Computed values

LAK on r2SCAN geometries gives a Ga atom (bonded to 5 O; 3.62 Å from the defect) at an O vacancy (charge +2; the missing O was bonded to 2 In, 1 Ga and 1 Zn; nearest metals In at 2.3 Å, Zn at 2.4 Å, In at 2.5 Å, Ga at 2.8 Å and Zn at 3.3 Å) in amorphous InGaZnO4 (remark: such values missed their lab check; a learned potential made the glass) a quadrupole interaction constant C_Q of the ⁷¹Ga nucleus of -18.9 MHz.